Q: What does r2SCAN with HSE06 band edges give for Ge substituting for Y in orthorhombic yttrium fluoride (dopant-favourable growth limit, (Δμ_Ge, Δμ_Y) = (0, -7.87) eV with respect to the elements) (remark: not checked against measurements)?
A: The defect formation energy ΔH_D,q (q = +1, E_F = E_V) is -2.09 eV, the defect formation energy ΔH_D,q (q = 0, E_F = E_V) is 2.74 eV, the defect formation energy ΔH_D,q (q = -1, E_F = E_V) is 6.63 eV, the defect formation energy ΔH_D,q (q = -2, E_F = E_V) is 15.26 eV and the midgap formation energy is 1.51 eV.

Task: estimate the HSE06 on r2SCAN geometries result for an O atom (bonded to 3 In at 2.07 to 2.08 Å) in low-density amorphous InGaZnO₄ (4.75 g/cm³) (quenched, defect-free, sample ID 5) (remark: such values missed their lab check; a learned potential made the glass).
Answer: NQCC C_Q for ¹⁷O 3.84 MHz

Task: estimate the PBEsol ΔSCF on r2SCAN+rVV10 geometries result for an O atom (in Cl2MoO2; bonded to Mo, and to Al and 2 Ru of the surface) of reacted MoO2Cl2 (split into Cl2MoO (on Al and Ru) and O (on Al and Ru)) on clean RuAl(110) surface (surface concentration Γ = 1.00 nm⁻²) (remark: its lab check passed, but had no case like this; other products may be lower).
Answer: O 1s XPS peak position on a Fermi-referenced binding-energy scale calibrated with one measured line 530.38 eV

Q: What does HSE06 on r2SCAN geometries give for an O atom (neighbours Ga at 1.85 Å (which has 5 O), Ga at 1.95 Å (5 O), Ga at 2.02 Å (5 O); H at 2.28 Å; 2.28 Å from the defect) at interstitial H (charge 0; as unbonded H; nearest metals Ga at 2.4 Å, Ga at 2.4 Å, Ga at 2.5 Å, Ga at 2.7 Å and Ga at 3.0 Å) in amorphous Ga₂O₃ (remark: a learned potential made the glass; this form is never the stable one in HSE06)?
A: The one-third of the trace of the ¹⁷O hyperfine tensor is -26.1 MHz, the smallest-magnitude principal value of the ¹⁷O hyperfine tensor is -13.7 MHz, the principal ¹⁷O HFCC (middle in magnitude) is -14.0 MHz and the oxygen-17 principal hyperfine parameter A of largest magnitude is -50.8 MHz.

Task: estimate the r2SCAN+rVV10 result for the band of the bend of OH bonded to two Al (mixed with the bend of OH bonded to two Al and Hf; the higher in wavenumber of 2 such; 5 modes per cell) at the reacting site after the step O-H* + HfI4 → O-HfI3* + HI on hydroxylated α-Al2O3(0001), with 15.3 bridging OH per nm² (1.4 nm² cell) (remark: such values missed their lab check in r2SCAN+rVV10; the product may have lower forms).
Answer: harmonic wavenumber of the lowest mode in the band 868 cm-1 and highest harmonic frequency in the band 947 cm-1

Q: What does r2SCAN+rVV10//rev-vdW-DF2 give for Al(CH₂CHCH₂)I₂ on the Al/Co-terminated (110) surface of CoAl (remark: the same calculation in rev-vdW-DF2 missed its lab check; an adsorbate has partly split; close to its periodic image, so may depend on the cell's size; some starts fell apart, so it may be short-lived; the slab's lower magnetic state isn't used)?
A: The adsorption energy, with more negative values meaning stronger binding is -4.12 eV and the ΔE_form (ref. Al(s), CH₄(g), HI(g), H₂(g)) is -2.37 eV.

Task: estimate the ωB97M-V//ωB97X-D3(BJ) result for gaseous BMe3(PH3) (name: trimethyl(phosphine)boron).
Answer: energy change of the cation on relaxation from the neutral geometry -1.07 eV

Task: estimate the harmonic transition-state theory on optB88-vdW//rev-vdW-DF2 result for the reaction CH2C(O)CC(CH)O* + O* → CH2C(O)CC(C)O* + OH* on Mo(110) (remark: the same calculation in rev-vdW-DF2 missed its lab check on barriers).
Answer: log10 k_fwd (s⁻¹ per site, unit coverages) at 200 °C -1.6, log10 k_fwd (s⁻¹ per site, unit coverages) at 300 °C 0.9, log10 k_fwd (s⁻¹ per site, unit coverages) at 400 °C 2.6 and lg(k_rev/s⁻¹) at 300 °C, site-normalised, unit coverages 7.7

Task: estimate the ωB97M(2)//PBE0-D3(BJ) result for the gas-phase reaction Mo(NEtMe)4 → MoH(NEtMe)3 + MeN=CHMe (remark: not checked against measurements; a ground state's spin is unsure).
Answer: molar enthalpy of reaction, Δ_rH_m, at 298 K 172.6 kJ/mol

Task: estimate the HSE06 on r2SCAN geometries result for an O atom (bonded to 1 In and 2 Ga; 3.39 Å from the defect) at an O vacancy holding one H (charge +1; as H on metal; the missing O was bonded to 3 Ga; nearest metals Ga at 1.7 Å, Ga at 1.9 Å, Ga at 2.0 Å, Zn at 3.5 Å and Zn at 3.5 Å) in a-InGaZnO (In:Ga:Zn = 1:3:2) (remark: such values missed their lab check; a learned potential made the glass; the sign means little, as η is near 1).
Answer: NQCC C_Q for ¹⁷O 3.82 MHz

Q: What does r2SCAN + SOC give for BePd₂ (space group I4/mmm) (remark: not checked against measurements)?
A: The electron-phonon coupling strength λ is 0.168, the transport electron-phonon coupling constant λ_tr along a is 0.150, the λ_tr,c is 0.186 and the ω_log is 20.1 meV.

Task: estimate the PBEsol on HSE06 geometries result for the O self-interstitial adjacent to the O self-interstitial in ordered Hf₀.₅Zr₀.₅O₂ (space group Pc) (polar orthorhombic phase, Hf and Zr in alternate (001) planes, charge -1, spin 1/2, about C1 symmetry, nucleus: O with 1 Zr at 2.06 Å and 2 Hf at 2.07 to 2.18 Å, 2.55 Å from the atom with the most spin) (remark: this charge is never the stable one).
Answer: ¹⁷O Fermi contact term -3.93 MHz, uniaxial hyperfine constant b of the oxygen-17 nucleus (A∥ = a + 2b) -6.01 MHz, ¹⁷O quadrupolar coupling constant C_Q 1.37 MHz and atomic spin population (Voronoi partitioning) 0.036 electrons

Q: What does r2SCAN+rVV10 give for one Kr atom on free-standing monolayer h-BN with a six-atom hole (one ring) whose 6 rim atoms each carry one H (remark: r2SCAN+rVV10 missed its lab check on the few such cases measured)?
A: The E_TS − E_sheet − E_gas for permeation is 2.12 eV, the energy of physisorption (negative if energetically favourable) is -0.136 eV and the penetration barrier relative to the physisorption minimum is 2.26 eV.

Task: estimate the rev-vdW-DF2//r2SCAN+rVV10 result for the reaction In(Me2amd)3* → In vacancy + In(Me2amd)3(g) (Me2amd = N,N'-dimethylacetamidinate) at a top In atom (originally bonded to 6 F) on InF3(01-12) (1.17 nm² cell) (remark: not checked against measurements; a state may be metastable; crowded by its periodic images).
Answer: etch product desorption energy 3.41 eV

Task: estimate the ωB97M-V//ωB97X-D3(BJ) result for gaseous Zr(OtBu)⁺ (triplet, cation of: (tert-butoxo)zirconium) (remark: the singlet is spin-contaminated, so the true gap is probably about twice this).
Answer: S–T gap E_singlet − E_triplet (without ZPVE) 0.16 eV

Q: What does harmonic transition-state theory on r2SCAN+rVV10//rev-vdW-DF2 give for the reaction RuCp2* → Ru(cyclo[CCHCHCHCH])(Cp)* + H* on Ru(0001) precovered with 3.8 NH per nm² (1.59 nm² cell) (remark: the same calculation in rev-vdW-DF2 missed its lab check on clean surfaces' barriers; may be too fast, as any rise to the separated fragments isn't counted)?
A: The log10(k_1/s⁻¹), forward step, T = 200 °C is 11.2, the log10(k_1/s⁻¹), forward step, T = 300 °C is 11.5 and the log10(k_1/s⁻¹), forward step, T = 400 °C is 11.7.